Simulation summary

formula & space group & theory & result \\
\hline
YPd$_6$O$_8$ & Fm$\bar{3}$m, #225 & r2SCAN meta-GGA & Y 4d partial density of states at the Fermi level per eV per Y atom 0.075; Pd 4d partial density of states at the Fermi level per eV per Pd atom 0.99; O 2p partial density of states at the Fermi level per eV per O atom 0.35 \\
Y$_5$TaN$_6$ & C2/m, #12 & r2SCAN meta-GGA & Y 4d partial density of states at the Fermi level per eV per Y atom 0.26; Ta 5d partial density of states at the Fermi level per eV per Ta atom 0.50; N 2p partial density of states at the Fermi level per eV per N atom 0.071 \\
Sr$_2$Au$_{12}$Zn$_5$ & R$\bar{3}$m, #166 & r2SCAN meta-GGA & Sr 4d partial density of states at the Fermi level per eV per Sr atom 0.49; Au 5d partial density of states at the Fermi level per eV per Au atom 0.080; Zn 3d partial density of states at the Fermi level per eV per Zn atom 0.008 \\
Mn$_2$Pd$_9$As & P4/mmm, #123 & r2SCAN meta-GGA & Mn 3d partial density of states at the Fermi level per eV per Mn atom 0.18; Pd 4d partial density of states at the Fermi level per eV per Pd atom 0.69; As 4s partial density of states at the Fermi level per eV per As atom 0.035; As 4p partial density of states at the Fermi level per eV per As atom 0.37 \\
ZrRhAl & P$\bar{6}$2m, #189 & r2SCAN meta-GGA & Zr 4d partial density of states at the Fermi level per eV per Zr atom 0.63; Rh 4d partial density of states at the Fermi level per eV per Rh atom 0.39; Al 3p partial density of states at the Fermi level per eV per Al atom 0.48 \\
Mo6SbS8 & R-3 & r2SCAN meta-GGA & Mo 4d partial density of states at the Fermi level per eV per Mo atom 0.78; Sb 5s partial density of states at the Fermi level per eV per Sb atom 0.014; Sb 5p partial density of states at the Fermi level per eV per Sb atom 0.21; S 3p partial density of states at the Fermi level per eV per S atom 0.20 \\
Ru$_5$Ir & P$\bar{6}$2m, #189 & r2SCAN meta-GGA & Ru 4d partial density of states at the Fermi level per eV per Ru atom 0.70; Ir 5d partial density of states at the Fermi level per eV per Ir atom 0.56 \\
Pd$_6$CuSb & P4/mmm, #123 & r2SCAN meta-GGA & Pd 4d partial density of states at the Fermi level per eV per Pd atom 0.63; Cu 3d partial density of states at the Fermi level per eV per Cu atom 0.31; Sb 5s partial density of states at the Fermi level per eV per Sb atom 0.15; Sb 5p partial density of states at the Fermi level per eV per Sb atom 0.26 \\
LaYAuSi3 & Fmmm & r2SCAN meta-GGA & La 5d partial density of states at the Fermi level per eV per La atom 0.51; La 4f partial density of states at the Fermi level per eV per La atom 0.068; Y 4d partial density of states at the Fermi level per eV per Y atom 0.72; Au 5d partial density of states at the Fermi level per eV per Au atom 0.059; Si 3p partial density of states at the Fermi level per eV per Si atom 0.089 \\
YRhPdZn & F$\bar{4}$3m, #216 & r2SCAN meta-GGA & Y 4d partial density of states at the Fermi level per eV per Y atom 0.52; Rh 4d partial density of states at the Fermi level per eV per Rh atom 0.49; Pd 4d partial density of states at the Fermi level per eV per Pd atom 0.29; Zn 3d partial density of states at the Fermi level per eV per Zn atom 0.008 \\
NbPd$_6$Ag & P4/mmm, #123 & r2SCAN meta-GGA & Nb 4d partial density of states at the Fermi level per eV per Nb atom 0.72; Pd 4d partial density of states at the Fermi level per eV per Pd atom 0.55; Ag 4d partial density of states at the Fermi level per eV per Ag atom 0.14 \\
Hf$_2$Cr$_3$Fe & C2/m, #12 & r2SCAN meta-GGA & Hf 5d partial density of states at the Fermi level per eV per Hf atom 0.42; Cr 3d partial density of states at the Fermi level per eV per Cr atom 0.60; Fe 3d partial density of states at the Fermi level per eV per Fe atom 0.34 \\
Ta$_5$NbMn$_4$ & P4/mmm, #123 & r2SCAN meta-GGA & Ta 5d partial density of states at the Fermi level per eV per Ta atom 0.26; Nb 4d partial density of states at the Fermi level per eV per Nb atom 0.76; Mn 3d partial density of states at the Fermi level per eV per Mn atom 0.28 \\
HfVSn & P4/nmm, #129 & r2SCAN meta-GGA & Hf 5d partial density of states at the Fermi level per eV per Hf atom 0.54; V 3d partial density of states at the Fermi level per eV per V atom 0.71; Sn 5s partial density of states at the Fermi level per eV per Sn atom 0.004; Sn 5p partial density of states at the Fermi level per eV per Sn atom 0.10 \\
V3Ni & Pm-3n & r2SCAN meta-GGA & V 3d partial density of states at the Fermi level per eV per V atom 1.01; Ni 3d partial density of states at the Fermi level per eV per Ni atom 0.54 \\
Fe2Pd2Pt & Immm & r2SCAN meta-GGA & Fe 3d partial density of states at the Fermi level per eV per Fe atom 0.81; Pd 4d partial density of states at the Fermi level per eV per Pd atom 0.31; Pt 5d partial density of states at the Fermi level per eV per Pt atom 0.26 \\
TiAlGe & Cmcm, #63 & r2SCAN meta-GGA & Ti 3d partial density of states at the Fermi level per eV per Ti atom 0.81; Al 3p partial density of states at the Fermi level per eV per Al atom 0.18; Ge 4s partial density of states at the Fermi level per eV per Ge atom 0.035; Ge 4p partial density of states at the Fermi level per eV per Ge atom 0.071 \\
ScNi9In2 & R-3m & r2SCAN meta-GGA & Sc 3d partial density of states at the Fermi level per eV per Sc atom 0.41; Ni 3d partial density of states at the Fermi level per eV per Ni atom 0.83; In 5s partial density of states at the Fermi level per eV per In atom 0.17; In 5p partial density of states at the Fermi level per eV per In atom 0.22 \\
Na4MnSn3S8 & R-3m & r2SCAN meta-GGA & Mn 3d partial density of states at the Fermi level per eV per Mn atom 0.16; Sn 5s partial density of states at the Fermi level per eV per Sn atom 0.51; Sn 5p partial density of states at the Fermi level per eV per Sn atom 0.023; S 3p partial density of states at the Fermi level per eV per S atom 0.29 \\
YCu3Rh4O12 & Im-3 & r²SCAN+U & Y 4d partial density of states at the Fermi level per eV per Y atom 0.020; Cu 3d partial density of states at the Fermi level per eV per Cu atom 0.013; Rh 4d partial density of states at the Fermi level per eV per Rh atom 0.43; O 2p partial density of states at the Fermi level per eV per O atom 0.12 \\
Er$_2$Ni$_2$Ga & Immm, #71 & r2SCAN meta-GGA & Er 5d partial density of states at the Fermi level per eV per Er atom 0.46; Ni 3d partial density of states at the Fermi level per eV per Ni atom 0.45; Ga 4s partial density of states at the Fermi level per eV per Ga atom 0.021; Ga 4p partial density of states at the Fermi level per eV per Ga atom 0.61 \\
Nb$_3$W$_2$Mo & Imma, #74 & r2SCAN meta-GGA & Nb 4d partial density of states at the Fermi level per eV per Nb atom 0.39; W 5d partial density of states at the Fermi level per eV per W atom 0.51; Mo 4d partial density of states at the Fermi level per eV per Mo atom 0.50 \\
μ-Nb$_7$Co$_6$ & - & r2SCAN meta-GGA & Nb 4d partial density of states at the Fermi level per eV per Nb atom 0.89; Co 3d partial density of states at the Fermi level per eV per Co atom 0.77 \\
La$_3$C$_2$Br$_3$ & C222$_1$, #20 & r²SCAN+rVV10 & La 5d partial density of states at the Fermi level per eV per La atom 0.22; La 4f partial density of states at the Fermi level per eV per La atom 0.041; C 2p partial density of states at the Fermi level per eV per C atom 0.048; Br 4p partial density of states at the Fermi level per eV per Br atom 0.009 \\
Ta$_2$Nb$_3$Fe & Cmmm, #65 & r2SCAN meta-GGA & Ta 5d partial density of states at the Fermi level per eV per Ta atom 0.68; Nb 4d partial density of states at the Fermi level per eV per Nb atom 0.78; Fe 3d partial density of states at the Fermi level per eV per Fe atom 0.67 \\
Mg$_2$AgAu$_2$ & C2/m, #12 & r2SCAN meta-GGA & Ag 4d partial density of states at the Fermi level per eV per Ag atom 0.026; Au 5d partial density of states at the Fermi level per eV per Au atom 0.049 \\
LaNiAgSi2 & P4/nmm & r2SCAN meta-GGA & La 5d partial density of states at the Fermi level per eV per La atom 0.42; La 4f partial density of states at the Fermi level per eV per La atom 0.067; Ni 3d partial density of states at the Fermi level per eV per Ni atom 0.29; Ag 4d partial density of states at the Fermi level per eV per Ag atom 0.072; Si 3p partial density of states at the Fermi level per eV per Si atom 0.28 \\
ZrIrZn$_2$ & Pmmn, #59 & r2SCAN meta-GGA & Zr 4d partial density of states at the Fermi level per eV per Zr atom 0.69; Ir 5d partial density of states at the Fermi level per eV per Ir atom 0.34; Zn 3d partial density of states at the Fermi level per eV per Zn atom 0.010 \\
Ca$_3$Mg$_7$Ag$_4$ & C2/m, #12 & r2SCAN meta-GGA & Ca 3d partial density of states at the Fermi level per eV per Ca atom 0.63; Ag 4d partial density of states at the Fermi level per eV per Ag atom 0.026 \\
Sr$_2$AlSi & P2$_1$/m, #11 & r2SCAN meta-GGA & Sr 4d partial density of states at the Fermi level per eV per Sr atom 0.50; Al 3p partial density of states at the Fermi level per eV per Al atom 0.76; Si 3p partial density of states at the Fermi level per eV per Si atom 0.31 \\
Zr$_2$InN MAX phase & - & r2SCAN meta-GGA & Zr 4d partial density of states at the Fermi level per eV per Zr atom 0.65; In 5s partial density of states at the Fermi level per eV per In atom 0.012; In 5p partial density of states at the Fermi level per eV per In atom 0.17; N 2p partial density of states at the Fermi level per eV per N atom 0.055 \\
La$_2$AlGe$_2$ & C2/m, #12 & r2SCAN meta-GGA & La 5d partial density of states at the Fermi level per eV per La atom 0.41; La 4f partial density of states at the Fermi level per eV per La atom 0.065; Al 3p partial density of states at the Fermi level per eV per Al atom 0.13; Ge 4s partial density of states at the Fermi level per eV per Ge atom 0.020; Ge 4p partial density of states at the Fermi level per eV per Ge atom 0.15 \\